DFT results

r²SCAN+U gives NeFeF3 (space group Pm-3m) a volume of 12 Å³/atom.
r2SCAN meta-GGA predicts that TaB3 (space group C2/m) has a volume of 9 Å³/atom.